non-crystalline HfO2 carrying 6.7 OH per nm² of surface, surface Hf atom (bonded to 6 O, and to O of the adsorbate; 3.2 Å below the adsorbate-free surface's top heavy atom) beside intact adsorbed tBuCOOH, areal coverage of 0.84 per square nanometer by r2SCAN on r2SCAN+rVV10 geometries (remark: one small patch, and a learned potential made the glass; at best metastable, as a reacted form is lower) → ground-state Bader charge of Hf 2.65 e, q_Bader(Hf) with the core hole (hole charge included) 2.80 e